Computed values

Compound	Symmetry	Case	Method	Result
Cu3In2AlO6	C2/m	(100) surface, 21.1 Å film	SevenNet-0 (machine-learned potential)	surface energy σ 1.51 J/m2
AuInSn	R-3m	-	PBEsol	bulk modulus 75 GPa
GeN2OSi(010) surface	Cm	t_film = 7.5 Å	r2SCAN	EA 4.62 eV
IrNiSi2(010) surface	Pmc21	t_film = 12.0 Å	PBE	WF 4.65 eV